Computed values

When ordered Ti3In0.5Al0.5C (space group P4/mmm) (under +2.25% shear between [001] and [100]) is calculated with PBEsol, the D(E) averaged from about 0.2 eV below to about 0.2 eV above E_F is 0.622 states/eV per atom, the strain-induced change in total energy is 2.034 meV/atom and the shear stress τ is 2.025 GPa.